First-principles data

ScCo$_{2}$Si$_{2}$ in I4/mmm was studied in SevenNet-0 (machine-learned potential), where its mean atomic volume equals 13.7 Å^3/atom. Within PBEsol, Ta$_{2}$V$_{3}$C$_{2}$N$_{3}$ in P$\bar{6}$m2 is found to have a mean atomic volume of 9.6 Å^3/atom. Within r2SCAN, Sn$_{3}$As$_{4}$ in P$\bar{4}$3m is found to have a mean atomic volume of 28.1 Å^3/atom. Within HSE06, AlB2P2Sb in P3m1 is found to have a mean atomic volume of 16.7 Å^3/atom. Within PET-OMat-S (machine-learned potential), lead(IV) sulfide in Pnnm is found to have a mean atomic volume of 28.8 Å^3/atom. Na$_{3}$InI$_{6}$ in R$\bar{3}$ was studied in PET-OMAD-S (machine-learned potential), where its mean atomic volume equals 37.4 Å^3/atom. tetragonal BaTiN2 (barium titanium nitride) in I-42d was studied in mBEEF, where its mean atomic volume equals 17.0 Å^3/atom. Within HSEsol+SOC, TiTa$_{2}$C$_{2}$ in Immm is found to have a mean atomic volume of 12.4 Å^3/atom. Within PBEsol, Ca$_{2}$CdSe$_{3}$ in Immm is found to have a mean atomic volume of 25.9 Å^3/atom. HfSnS$_{4}$ in P3m1 (-0.75% biaxial strain in the (0001) plane) was studied in vdW-DF-C09, where its mean atomic volume equals 22.1 Å^3/atom. TiNbGe2Si2 in C2 was studied in HSEsol, where its mean atomic volume equals 14.7 Å^3/atom. ScAgAl in Amm2 was studied in PBEsol, where its mean atomic volume equals 18.3 Å^3/atom.